Simulation summary

crystal & case & functional & remark & core-level Cu 2p3/2 binding energy (from the Fermi level, calibrated to one measured line) [eV] & core-level Cu 2p3/2 binding-energy shift (relative to the substrate's own line) [eV] & initial-state part of the Cu 2p3/2 shift (relative to the substrate's own line) [eV] & final-state (screening) part of the Cu 2p3/2 shift (relative to the substrate's own line) [eV] \\
\hline
bare Cu(111) & surface Cu atom (bonded to 9 Cu, and to Cl of the adsorbate; level with the adsorbate-free surface's top heavy atom; one of 7 alike) beside the adsorbed product of the step MoCl5 → MoCl4* + Cl*, coverage 1.14 per nm² & r2SCAN ΔSCF on r2SCAN+rVV10 geometries & its lab check passed, but had no case like this; the product may have lower forms & 932.63 & -0.17 & -0.36 & 0.19 \\